Calculated properties

PdAs2 (I4/mmm), biaxially strained by +2.4% in the (001) plane, cell otherwise fixed by PBE+D3(BJ) -> minimum optical phonon frequency ω_min at the Γ point (imaginary modes negative) 19.91 1/cm
CdZnSi2O6 (R3), uniaxial [1-100] strain of +3% by PBE+D3(BJ) (remark: doubtful) -> hole effective mass (harmonic mean over directions) 2.054 m_e
Zn3In2GeO8 (Cm) by GGA-PBEsol -> formation energy from the elements -1.6 eV atom⁻¹
Sc2Fe5C4 (Pbam) by GGA-PBE -> unit cell dimension a 8.352 Å, length of lattice vector b 8.780 Å, cell length c 2.867 Å